Relaxed structures from a DFT study of C on In's site at the P core of the 90° Shockley partial in InP (F-43m)

They can include metastable forms and reference structures, such as a clean host or a free molecule. Learned potentials proposed many of the starting structures, and made any amorphous part.

The defect in the dipole's cell (CIn287P288, charge -1), relaxed in r2SCAN:
576
Lattice="20.4103 -20.5032 0.021 22.9027 20.5032 -0.0398 0 0 16.707" pbc="T T T"
P 11.416 -10.688 0.017
P 18.677 -10.679 0.006
P 25.872 -10.65 0.007
In 21.094 -9.823 0.007
In 28.276 -9.813 0.008
P 21.145 -7.263 0.01
P 28.291 -7.263 0.026
In 8.954 -6.372 0.012
In 16.338 -6.4 0.001
In 23.558 -6.398 0.011
P 8.852 -3.815 0.012
P 16.49 -3.845 -0.001
P 23.687 -3.838 0.022
In 18.938 -2.988 0.008
In 26.089 -2.954 0.036
P 19.363 -0.452 0.002
In 8.184 0.409 0.035
In 21.768 0.439 -0.008
P 36.861 2.929 -0.014
P 22.07 2.988 -0.002
In 17.374 3.909 0
In 24.488 3.862 0.001
P 31.885 6.31 0.028
P 24.599 6.418 -0.005
P 17.438 6.453 -0.003
In 34.301 7.225 -0.015
In 19.831 7.286 -0.009
In 27.021 7.262 0.002
P 12.645 9.806 -0.008
P 19.838 9.836 -0.016
P 27.054 9.824 -0.013
In 22.232 10.696 -0.023
In 29.477 10.672 0
P 29.443 13.238 -0.024
In 30.681 -6.407 0.064
P 30.732 -3.855 0.078
P 3.526 -0.441 0.061
In 31.858 3.714 0.09
In 14.546 0.596 0.204
In 33.152 -3.094 0.257
P 33.928 -0.63 0.929
In 12.054 0.6 1.467
P 36.006 -0.635 1.746
P 12.759 -3.721 1.932
In 12.677 -6.301 2.032
In 36.495 -3.156 2.044
In 25.364 0.447 2.038
In 40.838 0.439 2.027
P 11.422 3.045 2.015
In 6.752 3.896 2.034
In 9.063 7.283 2.036
P 18.554 13.234 2.028
In 20.944 14.095 2.036
P 20.773 16.649 1.979
In 23.176 17.505 2.009
P 22.832 20.056 2.037
P 17.614 -17.513 2.078
In 20.025 -16.653 2.088
P 19.908 -14.097 2.092
P 27.08 -14.06 2.072
In 15.027 -13.272 2.097
In 22.315 -13.243 2.094
P 15.038 -10.69 2.093
P 22.284 -10.686 2.095
P 29.444 -10.68 2.09
In 31.853 -9.894 2.097
In 10.218 -9.775 2.111
In 17.465 -9.827 2.098
In 24.684 -9.821 2.099
P 31.837 -7.36 2.112
P 17.522 -7.259 2.105
P 24.716 -7.267 2.105
P 10.235 -7.185 2.099
In 19.951 -6.406 2.103
In 27.114 -6.419 2.111
P 27.208 -3.862 2.123
P 5.217 -3.821 2.095
P 20.1 -3.845 2.115
In 22.523 -2.968 2.111
In 7.642 -2.917 2.137
In 15.29 -2.929 2.069
P 30.037 -0.502 2.056
P 15.907 -0.44 2.126
P 22.929 -0.427 2.087
In 4.779 0.428 2.127
In 18.281 0.425 2.119
P 4.388 2.976 2.07
P 18.506 2.983 2.086
P 25.702 2.994 2.084
In 35.536 3.711 2.078
In 28.161 3.817 2.09
In 13.785 3.949 2.051
In 20.899 3.852 2.092
P 35.506 6.311 2.068
P 21.005 6.409 2.081
P 28.242 6.387 2.086
P 13.837 6.483 2.084
In 30.684 7.213 2.122
In 16.232 7.301 2.068
In 23.405 7.279 2.084
P 23.436 9.839 2.068
P 30.711 9.801 2.088
P 16.216 9.854 2.054
In 18.617 10.68 2.059
In 25.847 10.696 2.073
P 25.81 13.258 2.054
In 28.228 14.12 2.066
In 34.218 -6.529 2.171
In 29.604 -3.041 2.166
P 7.234 -0.377 2.252
P 33.027 2.877 2.253
P 34.147 -4 2.378
In 32.349 0.409 2.668
P 12.317 -0.417 3.858
P 39.565 -0.441 4.048
In 37.083 0.419 3.981
P 37.7 -3.912 4.14
In 11.645 -2.884 4.09
In 1.13 0.43 4.141
In 28.831 0.426 4.085
P 14.918 2.978 4.125
P 36.847 2.965 4.145
P 7.872 3.104 4.144
In 39.284 3.833 4.123
In 10.262 3.94 4.116
P 10.253 6.481 4.127
P 19.816 9.813 4.142
In 22.212 10.683 4.149
P 22.163 13.241 4.122
In 17.39 14.039 4.146
In 24.566 14.094 4.133
P 24.412 16.649 4.105
In 19.631 17.519 4.094
P 21.222 -17.521 4.174
In 23.623 -16.662 4.182
P 16.275 -14.108 4.178
P 23.504 -14.107 4.182
In 25.899 -13.25 4.179
In 18.695 -13.249 4.18
P 11.424 -10.684 4.194
P 18.679 -10.688 4.182
P 25.853 -10.698 4.185
In 28.25 -9.869 4.184
In 13.838 -9.77 4.174
In 21.093 -9.83 4.185
P 21.143 -7.271 4.189
P 28.249 -7.329 4.194
P 13.868 -7.184 4.155
In 30.666 -6.596 4.214
In 16.321 -6.365 4.192
In 23.549 -6.401 4.194
In 9.03 -6.243 4.19
P 30.632 -4.075 4.224
P 16.444 -3.801 4.204
P 23.689 -3.845 4.2
P 9.063 -3.635 4.196
In 3.92 -2.996 4.166
In 18.917 -2.965 4.206
In 26.094 -2.982 4.216
P 3.535 -0.45 4.17
P 26.443 -0.436 4.167
In 14.713 0.404 4.201
In 21.789 0.436 4.209
P 29.356 2.948 4.205
P 22.085 2.989 4.179
In 17.305 3.843 4.157
In 24.504 3.857 4.176
P 31.882 6.345 4.246
P 17.397 6.404 4.155
P 24.615 6.421 4.169
In 34.312 7.23 4.164
In 12.649 7.292 4.175
In 19.795 7.256 4.16
In 27.038 7.278 4.171
P 12.638 9.828 4.18
P 27.079 9.848 4.159
In 15.049 10.612 4.183
In 29.507 10.717 4.17
P 15.026 13.145 4.201
P 29.51 13.303 4.15
P 19.359 -0.43 4.254
In 31.853 3.764 4.344
In 8.356 0.585 4.383
In 32.923 -3.125 4.471
P 32.255 -0.64 5.14
In 10.841 0.589 5.657
P 30.186 -0.633 5.987
P 36.128 -0.517 6.119
In 40.822 0.43 6.134
P 5.189 -3.849 6.248
In 36.516 -3.068 6.226
P 11.426 3.039 6.182
In 13.815 3.862 6.23
P 13.828 6.418 6.248
In 9.064 7.281 6.229
In 23.396 7.274 6.25
P 23.424 9.835 6.239
In 18.633 10.642 6.24
In 25.838 10.684 6.243
P 18.604 13.189 6.215
P 25.793 13.245 6.225
In 20.974 14.094 6.216
In 28.212 14.1 6.229
P 20.831 16.653 6.189
In 23.217 17.52 6.204
P 22.853 20.072 6.186
P 17.598 -17.519 6.255
In 20.015 -16.663 6.263
P 19.903 -14.103 6.271
P 27.08 -14.065 6.281
In 15.072 -13.227 6.269
In 22.312 -13.249 6.273
P 15.058 -10.658 6.258
P 22.282 -10.689 6.276
P 29.451 -10.677 6.272
In 31.857 -9.873 6.299
In 10.219 -9.773 6.281
In 17.486 -9.813 6.271
In 24.681 -9.824 6.272
P 17.543 -7.252 6.267
P 24.718 -7.27 6.283
P 31.851 -7.338 6.32
P 10.233 -7.184 6.277
In 34.251 -6.542 6.312
In 19.97 -6.399 6.282
In 27.123 -6.443 6.29
In 12.674 -6.302 6.266
P 27.21 -3.891 6.311
P 20.137 -3.843 6.285
P 12.742 -3.716 6.273
In 29.609 -3.129 6.316
In 22.573 -2.977 6.313
In 7.604 -2.925 6.259
In 15.251 -2.911 6.31
P 6.988 -0.435 6.317
P 22.963 -0.434 6.292
In 4.619 0.422 6.294
In 18.115 0.442 6.322
In 25.373 0.455 6.292
P 4.378 2.982 6.257
P 18.474 2.99 6.257
P 25.694 3.003 6.275
In 20.882 3.848 6.256
In 35.639 3.831 6.281
In 6.752 3.888 6.26
In 28.136 3.852 6.269
P 20.991 6.41 6.251
P 28.234 6.413 6.271
P 35.558 6.396 6.255
In 16.228 7.238 6.258
In 30.672 7.245 6.319
P 16.243 9.781 6.265
P 30.705 9.825 6.271
P 34.208 -4.007 6.434
P 15.656 -0.372 6.426
P 33.223 2.922 6.439
In 33.852 0.44 6.837
P 10.571 -0.436 8.034
In 29.164 0.429 8.238
In 37.363 0.383 8.155
P 13.898 -7.232 8.331
P 37.706 -3.944 8.296
In 11.267 -2.905 8.263
P 39.756 -0.456 8.265
P 26.672 -0.427 8.304
P 36.877 2.921 8.346
P 7.929 2.985 8.328
P 29.399 2.972 8.335
P 14.998 3.11 8.342
In 39.286 3.845 8.32
In 10.288 3.901 8.282
P 10.25 6.449 8.313
P 24.594 6.426 8.347
In 34.305 7.239 8.348
In 12.649 7.262 8.336
In 19.826 7.288 8.346
P 19.834 9.837 8.341
P 27.049 9.828 8.34
In 22.229 10.699 8.331
P 29.438 13.243 8.33
P 22.175 13.255 8.317
In 17.404 14.018 8.296
In 24.58 14.106 8.318
P 24.447 16.663 8.299
In 19.636 17.489 8.292
P 21.217 -17.52 8.354
In 23.614 -16.655 8.361
P 16.283 -14.095 8.36
P 23.513 -14.094 8.361
In 18.704 -13.237 8.363
In 25.897 -13.193 8.353
P 11.419 -10.677 8.374
P 18.687 -10.673 8.364
P 25.88 -10.644 8.36
In 13.844 -9.804 8.354
In 21.104 -9.815 8.368
In 28.285 -9.806 8.358
P 21.166 -7.253 8.374
P 28.32 -7.256 8.375
In 8.95 -6.371 8.367
In 16.34 -6.395 8.357
In 23.582 -6.385 8.384
In 30.723 -6.417 8.407
P 30.839 -3.862 8.416
P 8.846 -3.814 8.365
P 16.491 -3.84 8.354
P 23.777 -3.826 8.402
In 3.957 -2.981 8.351
In 18.937 -2.98 8.365
In 26.217 -2.966 8.446
P 3.532 -0.441 8.419
P 19.364 -0.443 8.357
In 1.106 0.427 8.351
In 8.181 0.408 8.391
In 21.771 0.447 8.353
P 22.066 2.997 8.35
In 17.371 3.91 8.356
In 24.484 3.87 8.352
P 31.893 6.319 8.403
P 17.433 6.453 8.358
In 27.017 7.266 8.357
P 12.643 9.803 8.357
In 15.049 10.606 8.357
In 29.472 10.678 8.357
P 15.038 13.135 8.359
In 31.891 3.721 8.505
In 14.542 0.597 8.559
In 33.298 -3.221 8.674
P 33.972 -0.684 9.226
In 12.051 0.598 9.822
P 36.039 -0.699 10.06
P 12.753 -3.721 10.285
P 17.626 -17.508 10.437
In 20.035 -16.645 10.445
P 19.92 -14.088 10.449
P 27.087 -14.046 10.427
In 15.026 -13.277 10.449
P 15.039 -10.694 10.447
P 29.459 -10.653 10.444
In 34.292 -6.454 10.449
In 12.674 -6.301 10.386
In 36.418 -3.266 10.384
In 15.282 -2.927 10.42
P 30.094 -0.48 10.416
P 22.958 -0.421 10.431
In 25.407 0.45 10.38
In 40.844 0.443 10.384
P 4.393 2.983 10.425
P 11.421 3.042 10.372
P 18.502 2.989 10.444
P 25.703 2.999 10.428
In 35.522 3.693 10.433
In 28.16 3.816 10.443
In 6.755 3.908 10.389
In 13.783 3.947 10.407
In 20.895 3.859 10.445
P 35.505 6.299 10.418
P 21 6.416 10.437
P 28.242 6.387 10.437
P 13.838 6.481 10.441
In 9.068 7.306 10.395
In 23.401 7.284 10.438
P 23.432 9.843 10.424
P 30.707 9.807 10.444
In 18.626 10.672 10.431
In 25.843 10.699 10.429
P 18.571 13.22 10.422
P 25.807 13.261 10.412
In 20.955 14.088 10.409
In 28.225 14.124 10.423
P 20.826 16.644 10.39
In 23.212 17.511 10.39
P 22.841 20.06 10.395
In 22.328 -13.229 10.45
P 22.309 -10.67 10.452
In 10.216 -9.773 10.468
In 17.467 -9.825 10.451
In 24.712 -9.798 10.458
In 31.862 -9.846 10.458
P 17.526 -7.257 10.459
P 31.896 -7.312 10.467
P 10.232 -7.184 10.454
P 24.775 -7.241 10.466
In 19.955 -6.4 10.456
In 27.182 -6.383 10.475
P 5.216 -3.818 10.454
P 20.113 -3.838 10.462
P 27.431 -3.835 10.528
In 22.542 -2.963 10.451
In 7.641 -2.915 10.493
P 15.905 -0.439 10.479
In 4.781 0.434 10.484
In 18.277 0.431 10.472
In 30.681 7.221 10.484
In 16.24 7.28 10.45
P 16.234 9.824 10.467
In 29.9 -3.025 10.617
P 7.234 -0.376 10.609
P 33.052 2.752 10.633
P 34.095 -4.012 10.877
In 32.451 0.191 11.091
P 12.317 -0.419 12.214
In 37.062 0.412 12.275
In 11.644 -2.885 12.445
P 39.552 -0.436 12.394
P 21.236 -17.508 12.532
In 23.636 -16.641 12.537
P 16.275 -14.11 12.531
P 23.529 -14.081 12.536
In 18.695 -13.247 12.533
In 25.926 -13.204 12.532
P 11.421 -10.698 12.546
P 18.683 -10.686 12.534
P 25.914 -10.641 12.54
In 13.833 -9.778 12.526
In 21.098 -9.826 12.536
In 28.316 -9.764 12.535
P 21.156 -7.266 12.537
P 13.864 -7.191 12.506
In 16.315 -6.368 12.542
In 23.564 -6.394 12.537
In 9.03 -6.242 12.545
P 37.671 -3.907 12.499
P 23.714 -3.838 12.532
In 3.928 -2.991 12.532
In 18.907 -2.964 12.543
In 26.125 -2.977 12.526
P 3.535 -0.446 12.527
P 26.475 -0.431 12.513
In 1.131 0.439 12.5
In 21.793 0.438 12.545
In 28.886 0.403 12.477
P 14.919 2.976 12.48
P 22.084 2.99 12.527
P 36.848 2.957 12.489
P 7.874 3.11 12.498
In 17.307 3.84 12.524
In 39.281 3.832 12.477
In 10.264 3.948 12.47
In 24.503 3.858 12.523
P 17.402 6.399 12.536
P 24.614 6.421 12.519
P 10.256 6.49 12.48
In 34.306 7.212 12.515
In 12.652 7.303 12.526
In 19.798 7.256 12.525
In 27.036 7.276 12.522
P 12.639 9.84 12.533
P 19.821 9.811 12.516
P 27.079 9.847 12.511
In 22.216 10.68 12.513
In 29.504 10.722 12.524
P 22.167 13.237 12.496
P 29.509 13.306 12.505
In 17.364 14.051 12.518
In 24.568 14.095 12.498
P 24.424 16.65 12.486
In 19.599 17.525 12.458
P 28.397 -7.196 12.553
In 30.844 -6.401 12.586
P 16.437 -3.803 12.551
P 9.064 -3.634 12.551
P 19.362 -0.431 12.599
In 14.713 0.403 12.555
P 29.342 2.94 12.553
P 31.881 6.312 12.589
In 15.036 10.666 12.559
P 14.986 13.201 12.566
In 8.358 0.591 12.738
In 31.841 3.721 12.658
P 31.101 -3.804 12.808
C 32.506 -2.88 13.537
P 32.304 -1.13 13.611
In 10.843 0.593 14.01
In 36.269 -3.015 14.425
P 30.171 -0.632 14.424
P 33.78 -3.701 14.547
P 36.138 -0.46 14.462
In 40.8 0.429 14.485
P 11.429 3.043 14.533
P 20.802 16.655 14.55
P 22.837 20.077 14.538
P 17.596 -17.518 14.609
In 20.014 -16.662 14.616
P 19.905 -14.103 14.623
P 27.083 -14.055 14.633
In 15.049 -13.252 14.619
In 22.314 -13.247 14.624
P 15.046 -10.678 14.609
P 22.287 -10.687 14.625
P 29.451 -10.66 14.625
In 31.857 -9.87 14.647
In 10.218 -9.78 14.631
In 17.474 -9.824 14.62
In 24.688 -9.822 14.619
P 17.533 -7.262 14.615
P 24.728 -7.27 14.626
P 10.233 -7.19 14.629
In 19.96 -6.406 14.623
In 27.133 -6.441 14.627
In 12.673 -6.306 14.618
In 34.125 -6.329 14.575
P 5.197 -3.848 14.609
P 20.116 -3.85 14.619
P 12.743 -3.72 14.626
In 22.544 -2.976 14.623
In 7.609 -2.923 14.616
P 22.954 -0.437 14.63
In 4.621 0.427 14.648
In 25.363 0.455 14.621
P 4.382 2.987 14.611
P 18.48 2.981 14.615
P 25.686 3.002 14.622
In 20.888 3.842 14.611
In 28.128 3.845 14.618
In 35.587 3.766 14.614
In 6.755 3.897 14.613
In 13.819 3.865 14.582
P 35.536 6.346 14.603
P 13.832 6.422 14.596
P 20.998 6.402 14.609
P 28.232 6.407 14.62
In 9.065 7.295 14.578
In 16.221 7.268 14.622
In 23.402 7.268 14.606
P 16.23 9.819 14.634
P 23.431 9.828 14.598
P 30.705 9.818 14.617
In 18.627 10.658 14.603
In 25.843 10.68 14.598
P 18.579 13.205 14.59
P 25.8 13.241 14.583
In 20.955 14.097 14.575
In 28.216 14.1 14.586
In 23.193 17.524 14.567
P 31.827 -7.334 14.704
P 27.159 -3.894 14.651
In 29.533 -3.109 14.666
In 15.252 -2.914 14.661
P 6.99 -0.433 14.671
In 18.119 0.434 14.672
P 33.17 2.8 14.749
In 30.671 7.238 14.654
P 15.658 -0.376 14.778
In 33.812 0.312 15.164
P 10.574 -0.435 16.386
P 37.52 -3.899 16.547
In 37.347 0.397 16.523
In 39.921 -3.019 16.618
In 11.272 -2.905 16.617
P 39.73 -0.454 16.621
In 29.087 0.401 16.598
In 10.291 3.905 16.632
In 17.343 14.065 16.642
P 24.441 16.661 16.647
P 21.214 -17.522 16.706
In 23.611 -16.658 16.715
P 16.274 -14.097 16.712
P 23.509 -14.098 16.714
In 18.696 -13.241 16.712
In 25.893 -13.198 16.708
In 13.841 -9.811 16.704
P 13.896 -7.238 16.683
In 3.952 -2.981 16.704
P 26.598 -0.429 16.667
In 1.099 0.424 16.7
P 29.37 2.949 16.687
P 7.932 2.986 16.678
P 15 3.11 16.694
In 39.275 3.846 16.668
P 10.254 6.454 16.658
In 12.657 7.263 16.684
In 15.008 10.726 16.678
P 14.927 13.3 16.661
P 22.175 13.253 16.664
In 24.579 14.104 16.668
